crystal	functional	remark	log10 of an upper bound on the high-pressure rate constant in s⁻¹ at 200 °C	log10 of an upper bound on the high-pressure rate constant in s⁻¹ at 300 °C	log10 of an upper bound on the high-pressure rate constant in s⁻¹ at 400 °C
the gas-phase reaction InMe2(CH2Ph) → InMe2 + CH2Ph	a collision-limit estimate on ωB97M(2)//PBE0-D3(BJ)	not checked against measurements	-5.5	-1.1	2.0